{"formula": "titanium chromium aluminum carbide Ti4CrAlC2", "sg": "P-6m2, No. 187", "xc": "HISS", "electronic density of states near the Fermi level (within about 0.2 eV) [states/eV per atom]": 0.352, "spin polarization near EF [%]": 30.09, "largest atomic spin magnetic moment [μ_B]": 3.526}
{"formula": "BaCdOS", "sg": "P63mc", "case": "(11-20) surface, 4.2 Å film", "xc": "DFT (PBEsol)", "IP [eV]": 4.59}
{"formula": "cesium gold fluoride CsAu2F7", "sg": "C2/c, No. 15", "case": "(001) slab, d_slab = 12.6 Å", "xc": "vdW-DF3-opt1", "IP [eV]": 7.90}
{"formula": "nickel gold telluride NiAuTe4", "sg": "P2/m, No. 10", "case": "As_{Au}, 1 out of 4", "xc": "DFT (PBEsol)", "substitution energy [eV]": 0.25}
{"formula": "La2Pd3Zn6", "sg": "P-62m", "case": "(10-10) surface, 13.2 Å film", "xc": "HISS", "work function [eV]": 3.55}
{"formula": "ZrCuIn intermetallic", "sg": "F-43m, No. 216", "xc": "HLE17", "electronic density of states near the Fermi level (within about 0.4 eV) [states/eV per atom]": 0.304}
{"formula": "Li2CdSiTe3Se", "sg": "Cm, No. 8", "xc": "hybrid DFT (HSE06)", "average volume per atom [Å3/atom]": 28.7}
{"formula": "Ti2Mo2S7Te", "sg": "P3m1", "case": "Bi substituting for Ti (3-fold site), 1 in 8", "xc": "r2SCAN+D3(BJ)", "substitution energy [eV]": 4.59}
{"formula": "V5Cu intermetallic", "sg": "Cmmm, No. 65", "case": "(010) slab, d_slab = 6.0 Å", "xc": "vdW-DF-cx", "electronic density of states near the Fermi level (within about 0.2 eV) [states/eV per atom]": 1.965}
{"formula": "In5GaP4Sb2", "sg": "Cm, No. 8", "case": "Mg_{In} (site 2 of 5), 1 out of 15", "xc": "hybrid DFT (HSE06)", "remark": "doubtful: it includes the strain energy of another functional's geometry", "substitution energy [eV]": 0.06}
{"formula": "CaMg3O8", "sg": "R-3", "xc": "DFT (PBEsol)", "CBM effective mass [mₑ]": 1.60}
{"formula": "BaMg5Al2 intermetallic", "sg": "Immm, No. 71", "case": "Sr_{Ba}, x_Sr = 12.5%", "xc": "DFT (r2SCAN)", "a-axis lattice constant [Å]": 4.577, "b-axis length [Å]": 8.341, "c-axis lattice parameter [Å]": 10.96, "⟨dNN⟩ (dopant site, 4-fold coordination) [Å]": 3.513, "relative change in volume per atom [%]": -0.354}
{"formula": "Fe5Pt5Pd2 intermetallic", "sg": "C2/m, No. 12", "xc": "SevenNet-0 (machine-learned potential)", "formation energy from the elements [eV atom⁻¹]": -0.11}
{"formula": "scandium tin telluride Sc5SnTe5", "sg": "C2/m, No. 12", "case": "(010) slab, d_slab = 8.7 Å", "xc": "BEEF-vdW", "remark": "doubtful: it includes the strain energy of another functional's geometry", "surface formation energy [J/m²]": 0.42}
{"formula": "2H-ScCuO2", "sg": "P6_3/mmc, No. 194", "case": "Mn_{Sc}, 1 out of 8", "xc": "hybrid DFT (HSE06)", "calculated largest eigenvalue gap in the neighborhood of the Fermi level [eV]": 1.863, "calculated energy of the lowest unoccupied state relative to the highest occupied state [eV]": 1.479, "net spin magnetization integrated over the cell [μ_B]": 4, "largest atomic spin magnetic moment [μ_B]": 3.844, "measured": "undoped ScCuO2 (phase not stated): band gap 3.5 eV"}
{"formula": "Au3GaSn intermetallic", "sg": "P2_1/m, No. 11", "case": "(100) slab, d_slab = 10.9 Å", "xc": "DFT (PBEsol)", "surface formation energy [J/m²]": 0.53}
{"formula": "calcium zirconium manganese silicide CaZrMn4Si4", "sg": "P4/mmm, No. 123", "case": "Sc_{Zr}, 1 out of 4", "xc": "DFT (PBEsol)", "electronic density of states near the Fermi level (within about 0.4 eV) [states/eV per atom]": 0.625, "spin polarization near EF [%]": 3.71, "net spin magnetization integrated over the cell [μ_B]": 29.18, "largest atomic spin magnetic moment [μ_B]": 1.868}
{"formula": "TiRuAl5 intermetallic", "sg": "P4/mmm, No. 123", "case": "Co_{Ru}, 1 out of 4", "xc": "r2SCAN+SOC", "electronic density of states near the Fermi level (within about 0.4 eV) [states/eV per atom]": 0.395}
{"formula": "Cs2AsF5 (100)", "sg": "I4mm, No. 107", "case": "d_slab = 13.2 Å", "xc": "DFT (PBEsol)", "IP [eV]": 6.19}
{"formula": "yttrium copper selenide Y2CuSe", "sg": "R-3m, No. 166", "case": "Cu_{Y}^×, calculated in a cell of 28 atoms", "xc": "r2SCAN+SOC", "electronic density of states near the Fermi level (within about 0.4 eV) [states/eV per atom]": 0.668}
{"formula": "Ag2Zn3Ga2 intermetallic", "sg": "C2/m, No. 12", "case": "(100) slab, d_slab = 4.3 Å", "xc": "DFT (r2SCAN)", "surface formation energy [J/m²]": 0.90}
{"formula": "SrPtZn intermetallic", "case": "slab model of the (10-10) surface, thickness t ≈ 12 Å (ordered-cell indices)", "xc": "hybrid DFT (HSE06)", "calculated VBM–CBM gap [eV]": 0.00}
{"formula": "Hf3Al2 intermetallic", "sg": "P4_2/mnm, No. 136", "case": "(100) slab, d_slab = 11.2 Å", "xc": "DFT (PBEsol)", "work function [eV]": 3.82}
{"formula": "TaAt4", "sg": "C2/m, No. 12", "case": "Te_{At} (site 3 of 3), 1 out of 24", "xc": "PET-MAD-S 1.6+D3(BJ) (machine-learned potential)", "substitution energy [eV]": 0.83}